Computed values

The (001) facet of Zr-Nb-Ga compound Zr₄NbGa₃ in I4/mcm was studied in r2SCAN, where its surface energy σ equals 1.9 J/m^2.

The (010) facet of rhodium tungsten molybdenum oxide Rh₁₆W₇MoO₄₈ in Fmmm was studied in r2SCAN, where its surface energy σ equals 1.3 J/m^2.

the indium tantalum niobium sulfide In₂Ta₂NbS₆ in R32 was studied in r²SCAN+rVV10, where its mass density equals 6.17 g/cm^3, its energy above the lowest-energy combination of other phases equals 15 meV/atom, its crystal binding energy relative to isolated atoms equals 5.38 eV per atom and its DOS at the Fermi level equals 0.25 per eV per atom.

Within DD-r²SCANH with spin-orbit coupling, MgBeTe2 in I-42d is found to have a bandgap difference (lowest direct − fundamental, DD-r2SCANH) of 0.00 eV.

Within r2SCAN, the strontium aluminum arsenide SrAl₂As₂ in P6₃/mmc is found to have a shear modulus of 43 GPa and an elastic modulus of 104 GPa.

the actinium telluride AcTe in Fm3̄m was studied in r²SCANh, where its average volume per atom equals 38 Å^3/atom.

Within r²SCAN+rVV10, the manganese titanium sulfide Mn₂TiS₆ in P3̄m1 is found to have a mass density of 3.47 g/cm^3, an energy above the lowest-energy combination of other phases of 1 meV/atom and a crystal binding energy relative to isolated atoms of 4.40 eV per atom.

Within r2SCAN, the (110) facet of Zr-Pd-Cd compound Zr₄PdCd in P4/mmm is found to have a surface energy σ of 1.8 J/m^2.

Be2GeSiAs4 in I-4 was studied in r2SCAN, where its E_f equals -0.3 eV per atom.

The (110) surface of MgHgSi2P4 in I-4 was studied in band alignment in G0W0 (on r²SCAN's bands) (remark: from the mean of two faces 0.4 eV apart), where its G0W0 ionization potential of the most stable surface equals 6.31 eV and its E_vac − E_CBM (G_0W_0) equals 4.00 eV.

the silver bismuth selenide Ag₃BiSe₃ in R3c (temperature: 300, doping: 20) was studied in a constant relaxation time in r²SCAN with spin-orbit coupling, where its n-type Seebeck coefficient S (CRTA, n = 10²⁰ cm⁻³, T = 300 K) equals -146 μV/K and its Seebeck coefficient at 300 K and a hole concentration of 10²⁰ cm⁻³ in the constant relaxation time approximation equals 55 μV/K.

Within the study of adsorption in the RPA (on RPBE's orbitals and structures), the (100) facet of silver indium antimonide Ag₆InSb in Pmm2 is found to have an E_top − E_other for CO (RPA, most favorable other site) of 0.11 eV.